Simulation summary

Compound & Space group & Functional & Computed minimum vertical band gap [eV] \\
\hline
BiSb$_3$SeTe$_5$ & Cm & r²SCAN+rVV10 & 0.286 \\